Computed values

gaseous Ta(NtBu)F3, name: (tert-butylimido)trifluorotantalum / binary-encounter-Bethe (BEB) theory on G0W0 levels//ωB97X-D3(BJ) (remark: not checked against measurements) / total electron-impact ionization cross section at 12 eV: 0.416 Å² / total electron-impact ionization cross section at 15 eV: 1.74 Å² / total electron-impact ionization cross section at 20 eV: 6.00 Å² / total electron-impact ionization cross section at 30 eV: 12.7 Å² / total electron-impact ionization cross section at 50 eV: 18.7 Å² / total electron-impact ionization cross section at 70 eV: 20.5 Å²
rutile-phase TiO2 doped substitutionally with 1 Nd in place of Ti and interstitially with 1 H per 16 formula units, most stable configuration found, fully relaxed cell, P1 symmetry / r²SCAN+rVV10 (remark: not checked against measurements; the rutile cell is partly reconstructed; the rutile cell can't hold a distortion that may lower it) / average Ti–ligand bond length: 1.950 Å / shortest nearest-neighbour bond length at Ti sites: 1.821 Å / effective CN of Ti atoms: 5.7 / maximum displacement of titanium atoms from their ideal sites: 0.22 Å / average Nd–ligand bond length: 2.290 Å / shortest nearest-neighbour bond length at Nd sites: 2.220 Å